Formula & Symmetry & System & Functional & Remark & Result \\
\hline
GaBAs2 & I-42d, #122 & - & HSE06 hybrid DFT & - & computed largest eigenvalue gap in the neighborhood of the Fermi level 1.489 eV; computed ε(lowest unoccupied) − ε(highest occupied) 1.489 eV \\
Mg2ScPd2 & P-3m1 & (11-20) surface, 9.0 Å film & HSE06 hybrid DFT & - & work function φ 3.7 eV \\
Cr2Mo & Fd-3m, #227 & vanadium on the Cr site, sublattice concentration 1/16 & DFT (PBEsol) & - & DOS within ~0.4 eV of E_F 1.325 states/eV per atom \\
Nb2Zr2CN & P4mm, #99 & neutral vacant Zr site (VZr) (next to 1 N), 24 atoms/cell & r2SCAN+SOC & - & DOS within ~0.4 eV of E_F 0.716 states/eV per atom \\
Ba2Pd4AuGe3 & P-4m2 & neutral Ge vacancy (4-fold site), 30-atom cell & HSE06 hybrid DFT & - & DOS within ~0.4 eV of E_F 0.367 states/eV per atom \\
cesium tribromide (CsBr3) & R-3m, #166 & (11-20) face, 12.8 Å thick film & PET-MAD-S 1.6 (machine-learned potential) & - & surface energy σ 0.1 J m⁻² \\
Bi2Sc2Sr2S & I4/mmm, #139 & - & DFT (PBEsol) & - & B_0 49 GPa \\
In3Ga3As4Sb2 & Pm & neutral Ga-on-Sb antisite (next to 1 Ga and 3 In), 24-atom cell, from the pure elements & DFT (PBEsol) & doubtful & defect formation energy 0.8 eV \\